Simulation summary

1. oxidation in water of the germanium–hydrogen bond of GeH(GeH3)F-H, a cluster representing germanium, by H2O2, 3 additional explicit water molecules, 1 M etchant, stepwise oxidation: ωB97M-V/SMD//B3LYP-D4 (remark: this method missed its lab check) free energy of the pre-reaction complex with respect to the isolated reactants at 25 °C 26.4 kJ mol⁻¹, Gibbs free energy change for forming the intermediate adduct from the separated reactants at 25 °C 72.4 kJ mol⁻¹, ΔG of the product complex vs. separated reactants (25 °C) -358.8 kJ mol⁻¹
2. Ta–N bond cleavage in TaO(OH)2-NHTaO(OH)2 (a cluster model of an oxidized tantalum nitride surface) by HF2⁻ in aqueous solution, 1 M etchant, 3 more waters treated explicitly, bond from the metal to the incoming group forms first: ωB97M-V/C-PCM//B3LYP-D4 (remark: this method missed its lab check; includes the metal's uptake of water; the metal may hold too few waters; forms with a further bridge, which can be much lower, were left out) free energy of the pre-reaction complex with respect to the isolated reactants at 25 °C -128.9 kJ mol⁻¹, Gibbs energy of activation for TS1 measured from the separated reactants (Ta-F formation and H transfer, 25 °C) -82.2 kJ mol⁻¹, Gibbs free energy of the intermediate (bond intact, new non-water ligand on the metal) relative to the separated reactants at 25 °C -194.0 kJ mol⁻¹, free-energy change from the separated reactants to the second transition state (Ta–N bond scission accompanied by hydrogen transfer) at 25 °C -136.3 kJ mol⁻¹, ΔG of the product complex vs. separated reactants (25 °C) -237.6 kJ mol⁻¹